DFT results

According to r2SCAN, monoclinic Ag2Zn4Ga5 (C2/m) has an electric field gradient Vzz at Ag of -3.73 ×10²¹ V/m² and an EFG asymmetry parameter η at the Ag site of 0.12.
According to r2SCAN, tetragonal ZnAs2 (P43212) has an electric field gradient Vzz at Zn of -1.42 ×10²¹ V/m², an EFG asymmetry parameter η at the Zn site of 0.11, a Zn NQCC (absolute value) of 4.19 MHz and a highest NQR transition frequency for Zn of 1.25 MHz.
According to r2SCAN+rVV10, orthorhombic Ba3Pd2Bi7 (Cmmm) has an electric field gradient Vzz at Pd of 2.23 ×10²¹ V/m², an EFG asymmetry parameter η at the Pd site of 0.80, a Pd NQCC (absolute value) of 35.5 MHz and a highest NQR transition frequency for Pd of 9.70 MHz.
At the r2SCAN level, tetragonal LaPd2B2C (I4/mmm) shows an electric field gradient Vzz at C of -2.66 ×10²¹ V/m² and an EFG asymmetry parameter η at the C site of 0.00.
At the r2SCAN level, tetragonal GdPd2O4 (I41/a) shows an electric field gradient Vzz at Gd of 4.69 ×10²¹ V/m², an EFG asymmetry parameter η at the Gd site of 0.00, a Gd NQCC (absolute value) of 144 MHz, a highest NQR transition frequency for Gd of 72.0 MHz, an electric field gradient Vzz at O of -9.71 ×10²¹ V/m² and an EFG asymmetry parameter η at the O site of 0.56.
At the r2SCAN+U level, orthorhombic BaY2CoO5 (Pnma) shows an electric field gradient Vzz at Ba of 10.4 ×10²¹ V/m², an EFG asymmetry parameter η at the Ba site of 0.02, a Ba NQCC (absolute value) of 59.2 MHz, a highest NQR transition frequency for Ba of 29.6 MHz, an electric field gradient Vzz at Co of 9.60 ×10²¹ V/m² and an EFG asymmetry parameter η at the Co site of 0.54.
At the r2SCAN level, tetragonal SrMoCoP2 (I-4m2) shows an electric field gradient Vzz at Sr of -4.62 ×10²¹ V/m², an EFG asymmetry parameter η at the Sr site of 0.01, a Sr NQCC (absolute value) of 34.1 MHz, a highest NQR transition frequency for Sr of 5.68 MHz, an electric field gradient Vzz at Mo of 4.64 ×10²¹ V/m² and an EFG asymmetry parameter η at the Mo site of 0.01.
At the r2SCAN level, MgPtGa4 (Cmcm) shows an electric field gradient Vzz at Mg of 2.26 ×10²¹ V/m², an EFG asymmetry parameter η at the Mg site of 0.49, a Mg NQCC (absolute value) of 10.9 MHz and a highest NQR transition frequency for Mg of 3.13 MHz.
According to r2SCAN+rVV10, trigonal Cs3Tl2MgBr9 (P-3m1) has an electric field gradient Vzz at Tl of 1.61 ×10²¹ V/m², an EFG asymmetry parameter η at the Tl site of 0.00, an electric field gradient Vzz at Mg of 0.06 ×10²¹ V/m², an EFG asymmetry parameter η at the Mg site of 0.00, a Mg NQCC (absolute value) of 0.308 MHz and a highest NQR transition frequency for Mg of 0.092 MHz.
At the r2SCAN+U level, Na2Fe(SO4)2·4H2O (P21/c) shows an electric field gradient Vzz at S of -1.12 ×10²¹ V/m², an EFG asymmetry parameter η at the S site of 0.17, a S NQCC (absolute value) of 1.88 MHz and a highest NQR transition frequency for S of 0.942 MHz.
According to r2SCAN, cubic ErRuGa3 (Pm-3m) has an electric field gradient Vzz at Ru of 2.91 ×10²¹ V/m², an EFG asymmetry parameter η at the Ru site of 0.00, a Ru NQCC (absolute value) of 32.4 MHz and a highest NQR transition frequency for Ru of 9.71 MHz.
At the r2SCAN level, Zr3Ni2RhGa3 (P-62m) shows an electric field gradient Vzz at Zr of -1.48 ×10²¹ V/m², an EFG asymmetry parameter η at the Zr site of 0.19, a Zr NQCC (absolute value) of 6.31 MHz, a highest NQR transition frequency for Zr of 1.88 MHz, an electric field gradient Vzz at Ni of 6.36 ×10²¹ V/m² and an EFG asymmetry parameter η at the Ni site of 0.00.
At the r2SCAN level, orthorhombic Lu2Ir3Si5 (Ibam) shows an electric field gradient Vzz at Lu of 11.6 ×10²¹ V/m², an EFG asymmetry parameter η at the Lu site of 0.53, a Lu NQCC (absolute value) of 979 MHz and a highest NQR transition frequency for Lu of 204 MHz.
At the r2SCAN level, orthorhombic Na2Cd2F7 (Cmmm) shows an electric field gradient Vzz at Na of 0.85 ×10²¹ V/m², an EFG asymmetry parameter η at the Na site of 0.21, a Na NQCC (absolute value) of 2.13 MHz, a highest NQR transition frequency for Na of 1.07 MHz, an electric field gradient Vzz at Cd of 1.67 ×10²¹ V/m² and an EFG asymmetry parameter η at the Cd site of 0.95.
At the r2SCAN+rVV10 level, Ba2AcAg5Se6 (C2/m) shows an electric field gradient Vzz at Ba of -3.48 ×10²¹ V/m², an EFG asymmetry parameter η at the Ba site of 0.38, a Ba NQCC (absolute value) of 19.9 MHz, a highest NQR transition frequency for Ba of 10.2 MHz, an electric field gradient Vzz at Ac of -6.07 ×10²¹ V/m² and an EFG asymmetry parameter η at the Ac site of 0.77.
According to r2SCAN+U, RbNa2Np2O7 (P-1) has an electric field gradient Vzz at Rb of -1.67 ×10²¹ V/m², an EFG asymmetry parameter η at the Rb site of 0.08, a Rb NQCC (absolute value) of 5.39 MHz and a highest NQR transition frequency for Rb of 2.70 MHz.